DFT results

compound & space group & system & functional & remark & result \\
\hline
baddeleyite-type hafnium oxide & - & niobium incorporated on the hafnium sublattice next to silicon incorporated on the hafnium sublattice, ground-state structure at each charge state q & r²SCAN & the supercell may bias an open shell's anisotropy; not checked against measurements & minimum principal component of the elastic dipole tensor, charge state -1, Fermi level at the valence band maximum (positive for expansion) -19.9 eV; middle principal elastic dipole moment at charge -1, Fermi level at VBM (sign convention: positive expands the crystal) -4.6 eV; highest elastic dipole principal value for the defect with charge -1, Fermi level at the top of the valence band (expansion positive) 2.6 eV \\
magnesium oxide (MgO) & Fm-3m & mercury incorporated on the magnesium sublattice, charge -1, spin 1/2, about Oh symmetry, nucleus: Mg with 6 O at 1.93 to 2.13 Å, 4.29 Å from the atom with the most spin, mean of 6 alike & PBEsol on HSE06 geometries & - & ²⁵Mg NQCC -9.91 MHz; atomic spin population (Voronoi partitioning) 0.008 electrons \\
4H-silicon carbide & - & fluorine incorporated on the carbon sublattice next to vanadium incorporated on the silicon sublattice, 4H polytype, charge 0, spin 1, on the hexagonal site of Si and the quasi-cubic site of C, about Cs symmetry, nucleus: V with 1 F at 1.95 Å and 3 C at 1.99 to 2.01 Å, part of the defect and with the most spin & DD-PBE0 on HSE06 geometries & not checked against measurements & ⁵¹V nuclear quadrupole coupling constant (NQCC) -4.88 MHz \\
the reaction Hf(NH)F* → Hf(HF)N* on Hf/N-terminated HfN(100) & - & - & harmonic transition-state theory on RPBE//rev-vdW-DF2 & probably too high; no saddle, and the path may rise further; a reactant or product has no intact minimum & decadic logarithm of the forward rate coefficient in s⁻¹ at 200 °C -15.4; decadic logarithm of the forward rate coefficient in s⁻¹ at 300 °C -10.2; decadic logarithm of the forward rate coefficient in s⁻¹ at 400 °C -6.5 \\